Calculated properties

According to r2SCAN, the (001) surface of ZrF4 in P21/c (11.5 Å film) has an ionization energy of 10.47 eV.